r²SCAN predicts that v_Al⁰ in trigonal AlOs₃V₂ (space group P3̄m1) has a net magnetic moment of the vacancy supercell relative to the pristine supercell of -3.58 Bohr magnetons.